Compound & Symmetry & System & Theory & Remark & Result \\
\hline
B3 Ga1 P4 & P-43m & - & WC & - & polycrystalline shear modulus in the Voigt-Reuss-Hill approximation 108.2 GPa; aggregate Young's modulus Y (VRH) 258.0 GPa; elastic tensor component C11 257.1 GPa; elastic tensor component C12 80.66 GPa; elastic tensor component C44 124.1 GPa \\
B3 Cr1 Mo3 & Cmcm & - & PBE & - & atomic volume 11 A^3/atom \\
hcp Zn & - & +2.25% biaxial strain in the (11-20) plane & PBEsol & - & D(E) averaged from about 0.2 eV below to about 0.2 eV above EF 0.202 states/eV per atom; Fermi velocity averaged over the Fermi surface 13.57 10⁵ m/s; mean biaxial stress (tension positive) 4.015 GPa \\
Br2 Co1 Cr1 S2 & - & ultrathin sheet & PBEsol & - & calculated bandgap 0.0 eV \\
Hf3 Nb1 O8 & P-4m2 & +2% biaxial strain in the (001) plane & PBE & - & mean biaxial stress (tension positive) 10.52 GPa \\
InGaSSe & P-6m2 & -0.75% biaxial strain in the (0001) plane & PBE+D3(BJ) & without LO-TO splitting & highest Γ-point phonon frequency 321 cm⁻¹ \\
B1 Ba3 O3 P1 & P63/mmc & - & SevenNet-0 (machine-learned potential) & - & ΔEf -2.3 eV per atom \\
Cu1 O4 Zn3 & Imm2 & - & PBEsol & - & maximum site-projected spin moment 0.574 μB \\